Calculated properties

compound, system, theory, remark, result
oxygen vacancy in amorphous In–Ga–Zn–O (In:Ga:Zn = 1:1:4), "156-atom cell, configuration 3, Fermi energy at the conduction band edge, ½O₂ reference", DFT (r2SCAN), a learned potential made the glass; not checked against measurements, "E_f + Em (lowest formation energy, long-range migration barrier), q = +2 3.61 eV"
oxygen vacancy in amorphous In–Ga–Zn–O (In:Ga:Zn = 1:2:1), "171-atom cell, configuration 8, Fermi energy at the conduction band edge, ½O₂ reference", DFT (r2SCAN), a learned potential made the glass; not checked against measurements; corrected for the glass's own relaxation, "E_f + Em (lowest formation energy, long-range migration barrier), q = +2 3.76 eV"
H_i in a-In-Ga-Zn-O (In:Ga:Zn = 1:3:6), "154-atom cell, configuration 4, Fermi energy at the conduction band edge, ½H₂ reference", HISS, "a learned potential made the glass; the activation energy is too high, to judge by measurements", "E_f + Em (lowest formation energy, long-range migration barrier), q = +1 0.78 eV"
H interstitial in amorphous In-Zn-O (In:Zn = 1:1), "162-atom cell, configuration 7, Fermi energy at the conduction band edge, ½H₂ reference", DFT (r2SCAN), "a learned potential made the glass; the activation energy is too high, to judge by measurements", "E_f + Em (lowest formation energy, long-range migration barrier), q = +1 -0.39 eV"
H_i in a-In-Ga-Zn-O (In:Ga:Zn = 3:1:1), "168-atom cell, configuration 2, Fermi energy at the conduction band edge, ½H₂ reference", HSE06 (relaxed in HSE06), "a learned potential made the glass; the activation energy is too high, to judge by measurements; the highest saddle's energy is only estimated", "E_f + Em (lowest formation energy, long-range migration barrier), q = +1 0.14 eV"
"oxygen vacancy in amorphous mixed Ga–Zn oxide, metal ratio Ga:Zn = 1:2", "156-atom cell, configuration 3, Fermi energy at the conduction band edge, ½O₂ reference", hybrid DFT (HSE06), a learned potential made the glass; not checked against measurements; corrected for the glass's own relaxation, "E_f + Em (lowest formation energy, long-range migration barrier), q = +2 4.63 eV"
H interstitial in amorphous In-Ga-O (In:Ga = 1:1), "180-atom cell, configuration 8, Fermi energy at the conduction band edge, ½H₂ reference", HSE06 (relaxed in HSE06), "a learned potential made the glass; the activation energy is too high, to judge by measurements", "E_f + Em (lowest formation energy, long-range migration barrier), q = +1 0.55 eV"
an O vacancy in amorphous InGaZnO4 of low density (5.24 g/cm³), "168-atom sample no. 3, Fermi level at the conduction band minimum, against ½O2", HISS, a learned potential made the glass; not checked against measurements; corrected for the glass's own relaxation, "E_f + Em (lowest formation energy, long-range migration barrier), q = +2 4.69 eV"